DFT results

A15 Ti₃Pd
functional: PBEsol
λe-ph: 0.749
conduction-electron mean free path at 300 K: 1.679 nm

monoclinic AuBiO₂ (space group C2/m)
functional: MACE-MPA-0 (machine-learned potential)
arithmetic mean of the Voigt and Reuss shear moduli: 15.81 GPa
VRH-averaged elastic modulus E: 43.52 GPa
Voigt-Reuss-Hill Poisson ratio ν_VRH: 0.376
aggregate compressional wave velocity VP: 2.850 km s⁻¹
transverse sound velocity vt of the polycrystalline aggregate: 1.270 km s⁻¹
elastic Debye temperature θD: 161.2 K

cubic TiPd₇ (space group Fm3̄m)
functional: GFN1-xTB (tight binding)
average volume per atom: 15.5 Å³/atom

Hf2ZrRh (space group P4/mmm), -0.8% uniaxial strain along [110]
functional: r2SCAN
remark: without LO-TO splitting
maximum zone-center phonon frequency (no LO-TO splitting): 185 1/cm

Mg2SeTe (space group R3m), -1.2% biaxial strain in the (0001) plane
functional: HSE06
theoretical bandgap: 2.56 eV

cubic Au₃In (space group Pm3̄m)
functional: vdW-DF
remark: without LO-TO splitting
maximum zone-center phonon frequency (no LO-TO splitting): 129 1/cm

Zr3S4Te2 (space group P3m1), -3% biaxial strain in the (0001) plane
functional: LDA (VWN)
N(E) within ~0.2 eV of EF: 0.286 states/eV per atom

Al6BAs7 (space group R3m)
functional: HSE06
theoretical Eg^dir: 1.032 eV
harmonic average of the effective mass of holes over crystal directions: 0.251 m_0